Calculated properties

osmium (space group P6<sub>3</sub>/mmc), silver impurity atoms dissolved; PBEsol on r2SCAN geometries (remark: the same calculation in r2SCAN missed its lab check on differences between solutes); equilibrium activation enthalpy of vacancy-assisted diffusion, with its most stable site as the zero of energy: 6.16 eV
carbon (space group Fd-3m), C<sub>i</sub>–S<sub>C</sub>, charge +1, spin 1/2, about C1 symmetry, nucleus: C with 4 C at 1.47 to 1.60 Å, 2.16 Å from the atom with the most spin; HSE06; principal ¹³C hyperfine coupling constant of smallest magnitude: 61.1 MHz; principal ¹³C hyperfine coupling constant of intermediate magnitude: 62.9 MHz; largest-magnitude principal component of the carbon-13 HFC tensor: 79.3 MHz; core spin-polarisation contribution to the ¹³C Fermi contact term: -4.14 MHz
ordered Hf<sub>0.5</sub>Zr<sub>0.5</sub>O<sub>2</sub> (space group Pc), point defect Rh<sub>Hf</sub>, net spin 1 μB at charge 0 and 0 μB at charge -1; DD-r2SCAN (remark: the host also self-traps holes; such barriers missed their lab check, and real ones can be far lower); Marcus-theory energy barrier to hole capture, initial charge -1: 0.48 eV
BN (space group F-43m), C on B's site next to C on B's site, charge +1, spin 1/2, about Cs symmetry, nucleus: N with 1 C at 1.42 Å and 2 B at 1.53 Å, 2.09 Å from the atom with the most spin; r2SCAN on HSE06 geometries (remark: the sign means little, as η is near 1); quadrupolar coupling constant C<sub>Q</sub> for nitrogen-14: 3.50 MHz
Br_S-doped wurtzite CdS (P63mc, 6.25% of S sites, 1.2×10²¹ cm⁻³), periodic array of neutral dopants, at the undoped r2SCAN+rVV10 lattice, no spin-orbit coupling; LAK on r2SCAN geometries (remark: not checked against measurements); E<sub>F</sub> − E<sub>C</sub> (rigid-band approximation, undoped host at the same electron concentration): 1.285 eV; N(E<sub>F</sub>) of the undoped host with rigid bands filled to the same electron concentration: 2.3e+21 per eV per cm³
an O vacancy near the interface of amorphous La2O3 on amorphous SiO2, 1.5 Å into the amorphous La2O3 from interface 2, at a site bonded to 4 La; HISS (remark: one site in one model; shallow levels aren't counted; the defect moves or rebonds away from this site; a nearby site is lower; a lower state of another sort isn't counted; a lower structure may be missing); lowest-formation-energy charge state with the Fermi level at the valence band edge of amorphous La<sub>2</sub>O<sub>3</sub>: 2 e; stable charge q with the Fermi energy at the amorphous La<sub>2</sub>O<sub>3</sub> conduction-band edge: -1 e
SiF<sub>4</sub> on the α-cristobalite SiO<sub>2</sub>(101) facet with 4.9 F atoms per nm², coverage 0.61 per nm², intact; HSE06-D3//r2SCAN+rVV10 (remark: not checked against measurements); binding energy to the surface (negative if bound): -0.27 eV
gas-phase protolysis Ru(C2H5)Cp(CO)2 + CH3CH2OH → Ru(CH3CH2O)Cp(CO)2 + C2H6; ωB97X-D3(BJ); internuclear separation of the reacting Ru–C bond in the first reactant: 2.13 angstrom; first-reactant Mayer bond order for the Ru–C bond that undergoes reaction: 0.91; first reactant's Hirshfeld charge on ruthenium: 0.33 e; length of the hydrogen–oxygen bond that reacts in the second reactant: 0.96 angstrom; MBO of the reacting H–O bond in reactant 2: 0.98
amorphous InGaZnO4 with 6.9 OH per nm², C atom (in C3H10NOSn; bonded to 3 H and N; one of 2 alike) of the adsorbed product of the step O-SnMe(NMe2)2* + H2O → O-SnMe(NMe2)(OH)* + HNMe2 (earlier: SnMe(NMe2)3 binds at O-H and loses NMe2 as HNMe2), coverage 0.86 per nm²; r2SCAN ΔSCF on r2SCAN+rVV10 geometries (remark: not checked against measurements; one small patch, and a learned potential made the glass; the surface is metastable, as it has a lower form; the product may have lower forms); core-level C 1s binding-energy shift (relative to C bonded to 3 H and N in gaseous SnMe(NMe2)3): -0.20 eV; initial-state part of the C 1s shift (relative to C bonded to 3 H and N in gaseous SnMe(NMe2)3): 0.68 eV; final-state (screening) part of the C 1s shift (relative to C bonded to 3 H and N in gaseous SnMe(NMe2)3): -0.88 eV
adsorbate-free Ru(0001), band of the symmetric Mo-Cl stretch of Cl bonded to Mo and Ru (one mode per cell) at the reacting site after the step MoCl3* → MoCl2* + Cl* (earlier: MoCl5 dissociates at its bond to Cl, then the fragment gives Cl to the face), 1.0 nm² cell; r2SCAN+rVV10 (remark: not checked against measurements; other bonds also changed, which the equation doesn't show; the product may have lower forms); I<sub>IR</sub> per cell (E ⊥ surface): 2.2 km/mol
In on Al's site near the interface of Al2O3 on As-terminated In0.5Ga0.5As(001), 0.2 Å into the amorphous Al2O3 from interface 1, the upper As-terminated (001) face of In0.5Ga0.5As against Al2O3, at a site bonded to 1 As + 4 O; TASK (remark: one site in one model; includes a wider rearrangement of the stack; not converged with the cell's size; the same calculation in HSE06 missed its lab check); defect effective U parameter centered on charge state -1: 0.21 eV
GaN(0001), with OH on three in four of the top Ga atoms and H2O on the rest, after adsorbing 5.7 HF per nm², 1.05 nm² cell; r2SCAN+rVV10 (remark: a rebuilt layer, which a real surface needn't reach; the polar slab has an unscreened field; the starting surface has a lower form); mean Bader charge of lifted surface Ga bonded to 2 F from the added atoms, before modification: 1.74 e; mean net Bader charge after modification, lifted surface Ga atoms bonded to 2 added F atoms: 2.10 e; mean intact Ga–N back-bond length prior to modification for a raised surface Ga atom that binds 2 added F: 1.945 angstrom; mean intact Ga–N back-bond length after modification for a raised surface Ga atom bound to 2 added F: 2.048 angstrom
amorphous Ti45Si30N25, melt-quenched; r2SCAN on PBEsol geometries (remark: a learned potential made the glass); approximate Ti contribution to the projected density of states at the Fermi level: 88 %; approximate Si contribution to the projected density of states at the Fermi level: 7 %; approximate N contribution to the projected density of states at the Fermi level: 5 %
pristine (0001) facet of β-phase Si<sub>3</sub>N<sub>4</sub>, Cl atom (in Cl2HSi; bonded to Si, and to Si of the surface) of reacted SiHCl3 (split into Cl2HSi (on N and Si) and Cl (on Si)), coverage 0.67 per nm²; PBEsol ΔSCF on r2SCAN+rVV10 geometries (remark: not checked against measurements; the surface is metastable, as it has a lower form; other products may be lower); ΔBE(Cl 2p3/2) vs. Cl bonded to Si in SiHCl<sub>3</sub>(g): -0.17 eV
SiC (space group P63mc), interstitial N at the Si core of the basal 30° Shockley partial, 4H polytype, Burgers vector 1/3⟨1-100⟩, line along ⟨11-20⟩, glide plane (0001), core structure: glide set, with its core atoms paired along the line, one defect per 12.3 Å of line; r2SCAN (remark: this method missed its lab check in Si); segregation energy to the dislocation with E<sub>F</sub> at VBM + 0.44 eV, sign chosen so that positive means attraction: 2.80 eV; segregation energy to the dislocation with E<sub>F</sub> at VBM + 2.44 eV, sign chosen so that positive means attraction: 2.00 eV
magnesium oxide (space group Fm-3m), V<sub>O</sub>–Ti<sub>Mg</sub>, charge 0, spin 1, about C4v symmetry, nucleus: O with 5 Mg at 2.08 to 2.12 Å and 1 Ti at 2.14 Å, 2.14 Å from the atom with the most spin, mean of 4 alike; HSE06; ¹⁷O A<sub>iso</sub>: -0.57 MHz; ¹⁷O dipolar hyperfine coupling T (A∥ = a<sub>iso</sub> + 2T): -2.52 MHz; C<sub>Q</sub>(¹⁷O): 0.73 MHz; nuclear quadrupole coupling asymmetry η: 0.31; net unpaired spin inside the atomic Voronoi polyhedron: 0.038 electrons; p-projected spin magnetization within the atom's PAW sphere: 0.010 electrons
Si<sub>4</sub>O<sub>5</sub>N<sub>2</sub> with an amorphous structure, reaction Si-N + HCl → Si-Cl + H-N of one molecule with one Si-N bond, at one 1.73 Å bond picked as typical, with the attacked Si bonded to 2 O and 2 N, and the leaving N to 3 Si at angles of 123° and 125° to the bond; r2SCAN+rVV10 (remark: this method missed its lab check on reaction energies; a learned potential made the glass; the attacked bond doesn't fully break); ΔE<sub>r</sub> with respect to the isolated gas molecule and the empty glass host (exothermic if < 0): 0.30 eV
Al(CH2CHCH2)(CH3) adsorbed on Al-terminated Ni2Al3(10-11); rev-vdW-DF2; sum of net atomic Bader charges over the adsorbate: -1.75 e; adsorption-induced work function change at a coverage of one adsorbate per 1.21 nm²: 0.07 eV; highest harmonic wavenumber of the adsorbate: 3007 1/cm
NiSi2 (space group Fm-3m), dissolved Al, rich limits set by the pure elements or spontaneous vacancies, ignoring other compounds; optB86b-vdW on r2SCAN geometries (remark: not checked against measurements); Q<sub>int</sub> (equilibrium, Ni-rich, from the most stable site): 5.69 eV; Q<sub>int</sub> (equilibrium, Si-rich, from the most stable site): 5.19 eV
amorphous InGaO_x (In/Ga = 1/2), Ga atom (bonded to 4 O; 3.72 Å from the defect) at an O vacancy holding one H (charge +1; as H on metal; the missing O was bonded to 2 In and 1 Ga; nearest metals Ga at 1.7 Å, In at 2.1 Å, In at 2.3 Å, Ga at 3.4 Å and Ga at 3.5 Å); r2SCAN (remark: such values missed their lab check; a learned potential made the glass); quadrupole interaction constant C_Q of the ⁷¹Ga nucleus: 21.7 MHz; asymmetry parameter of the nuclear quadrupole interaction: 0.69
alpha-alumina (space group R-3c), point defect Ta<sub>Al</sub>, charge -3, spin 1/2, about C1 symmetry, nucleus: O with 3 Al at 1.75 to 1.89 Å and 1 Ta at 2.10 Å, 2.1 Å from the atom with the most spin; r2SCAN on HSE06 geometries (remark: this charge is never the stable one; in a test radical the isotropic part was over 25% off the all-electron value); ¹⁷O A<sub>iso</sub>: -8.51 MHz; ¹⁷O dipolar hyperfine coupling T (A∥ = a<sub>iso</sub> + 2T): -7.54 MHz
CH<sub>3</sub>O on acac-precovered Ir(211) (1.6 acac/nm²), 1.82 nm² cell, acac: acetylacetonate; RPBE//rev-vdW-DF2 (remark: the same calculation in rev-vdW-DF2 missed its lab check on clean surfaces; the layer has a lower arrangement that the search missed; the search may have missed a lower arrangement of the layer); formation energy referenced to gas-phase CH<sub>4</sub>, H<sub>2</sub>O and H<sub>2</sub>: 1.11 eV
uptake of one C<sub>5</sub>H<sub>8</sub>O<sub>2</sub> molecule by [Ti(C<sub>5</sub>H<sub>7</sub>O<sub>2</sub>)(OH)<sub>3</sub>(H<sub>2</sub>O)](aq) to produce [TiO(C<sub>5</sub>H<sub>7</sub>O<sub>2</sub>)<sub>2</sub>(H<sub>2</sub>O)](aq) with loss of 2 H<sub>2</sub>O, ligand, in any protonation state: acetylacetonate; r2SCAN-D4/SMD//B3LYP-D4 with no outer waters (remark: not checked against measurements, and ωB97M-V/SMD's mean absolute error on binding constants is 9.3 log units); log_10 K (25 °C): 4.5
(Sc + W)-doped rutile TiO<sub>2</sub> (16-f.u. cell, Ti sites substituted with 2 Sc and 1 W), lowest arrangement found, stress-free, space group Cm, the ideal rutile cell's axes a ≤ b; PBEsol on r2SCAN+rVV10 geometries (remark: this method missed its lab check; the rutile cell can't hold a distortion that may lower it); high-frequency dielectric constant along a: 6.88; optical dielectric constant along the b axis: 6.88; high-frequency dielectric constant along c: 8.10
o-hafnium oxide (space group Pca2<sub>1</sub>), Y<sub>Hf</sub>–Ta<sub>Hf</sub>, in its lowest form at each charge; DD-r2SCAN (remark: the supercell may bias an open shell's anisotropy; not checked against measurements); linear strain dependence of the formation energy under in-plane biaxial tension on (001), defect charge -1, Fermi level pinned at the valence band edge: -107 meV/%; strain derivative of the defect formation energy under uniaxial tension along [100], charge state -1, Fermi level at the VBM: 2 meV/%
lanthanum-doped Hf<sub>0.5</sub>Zr<sub>0.5</sub>O<sub>2</sub>, antipolar orthorhombic phase (Pbca), 12.5% of cation sites doped, 3.12% of oxygen sites vacant as compensation, clamped to the polar phase's (001) plane at -2% biaxial strain, in its own lowest orientation, one quasi-random Hf14Zr14La4O62 cell; HSE06 on r2SCAN+rVV10 geometries (remark: not checked against measurements); energy relative to the monoclinic film: -20.8 meV per formula unit
clean AlAs(001)-c(4×4)β surface, reaction Al(CH3)3(g) → Al(CH3)2* + CH3* (dissociative adsorption) at the two atoms of one dimer (bare As and bare As), the dimer is the middle one of its block, 1.28 nm² cell; rev-vdW-DF2//r2SCAN+rVV10 (remark: not checked against measurements); ΔE<sub>ads</sub> of the pre-reaction complex (negative when bound): -0.57 eV; relative energy of the product (non-interacting reactants taken as zero): -0.94 eV
bare m-WO<sub>3</sub>(001) surface, etch step *OH + *OH → *O + H2O(g) (H2O forming from OH and a neighbouring OH; once the site has reacted with 2 HBr), 1.08 nm² cell; transition-state theory on r2SCAN+rVV10 (remark: not checked against measurements; the initial surface may have a lower form); log10 of the barrier-crossing rate constant in s⁻¹ at 25 °C: -1.0; log10 of the barrier-crossing rate constant in s⁻¹ at 250 °C: 5.1; log10 of the barrier-crossing rate constant in s⁻¹ at 600 °C: 8.4
the reaction Hf(cyclo[CCHCHCHCH])CpCl* → Hf(cyclo[CCHCHCHCH])(Cp)* + Cl* on Hf/N-terminated HfN(100); harmonic transition-state theory on RPBE//rev-vdW-DF2; 200 °C forward rate constant, log10(k/s⁻¹): 3.1; 300 °C forward rate constant, log10(k/s⁻¹): 4.7; 400 °C forward rate constant, log10(k/s⁻¹): 5.8; log10 of the reverse rate constant in s⁻¹ at 300 °C, per site at unit coverages: 4.3
rutile tin dioxide, point defect Ni<sub>Sn</sub>, charge +1, spin 1/2, about C2v symmetry, nucleus: O with 1 Ni at 1.85 Å and 2 Sn at 2.11 Å, 3.78 Å from the atom with the most spin; r2SCAN on HSE06 geometries (remark: the sign means little, as η is near 1); C<sub>Q</sub>(¹⁷O): 8.16 MHz
Si–C bond cleavage by aqueous F⁻ in the low-k organosilicate cluster model Si(OH)<sub>3</sub>-CH<sub>3</sub>, 4 further explicit waters, etchant at 1 mol/L, associative path; LC-ωPBE-D3(BJ)/SMD//B3LYP-D4 (remark: this method missed its lab check); overall free-energy barrier ΔG‡ (25 °C, largest climb from the reactants or any earlier minimum): 173.6 kJ/mol; lg(k/s⁻¹) per bond from Eyring theory at 25 °C and c(etchant) = 1 mol/L: -17.6
cobalt (space group Fm-3m), (112) facet, unreconstructed, vicinal to (111); LDA on rescaled PBEsol geometries (remark: not checked against measurements); electron work function: 4.95 eV; vs expt.: Co (fcc, Fm-3m): work function 5 eV